Task: estimate the LAK on r²SCAN geometries result for a Ga atom (bonded to 4 O; 2.87 Å from the defect) at an O vacancy holding one H (charge +1; as H on metal; the missing O was bonded to 1 Ga and 2 Zn; nearest metals Ga at 1.5 Å, Zn at 2.0 Å, Zn at 2.6 Å, Ga at 2.9 Å and Ga at 2.9 Å) in a-InGaZnO4 obtained at a quenching rate of 3 K ps⁻¹ (remark: such values missed their lab check; a learned potential made the glass; includes a lasting rearrangement of the glass).
Answer: quadrupole coupling C_Q of ⁷¹Ga -13.6 MHz